Simulation summary

B7 N4 P3 (I-4m2, #119) by GFN1-xTB (tight binding) (remark: doubtful) → electron effective mass 2.03 mₑ
S (C2/c), +1.5% biaxial strain in the (100) plane by HSE06+D3 → electron effective mass 1.09 mₑ
intermetallic FeRh4In5 (P4/mmm, #123) by r²SCAN → E_form -0.35 eV atom⁻¹
intermetallic Hf2Ni4ZnGa (P-3m1, #164), uniaxial [1-100] strain of +1.6% by LAK → density of states within about 0.2 eV of the Fermi energy 0.610 states/eV per atom
Cu3CdHfO6 (copper cadmium hafnium oxide) (R3m, #160) by r²SCAN → magnetic moment 0.28 μB per atom
LaBiS (lanthanum bismuth sulfide) (P4/nmm, #129) by HSE (remark: doubtful) → density of states within about 0.4 eV of the Fermi energy 0.118 states/eV per atom
GdMnRuGe2 (I-4m2), +2% biaxial strain in the (001) plane by PBEsol+DMFT → largest screened d-shell local moment in the paramagnetic phase 2.726 μ_B, largest instantaneous d-electron local moment 3.084 μ_B
Rb2FeF5 (rubidium iron fluoride) (P4/mmm, #123) by r²SCAN → magnetic moment 0.00 μB per atom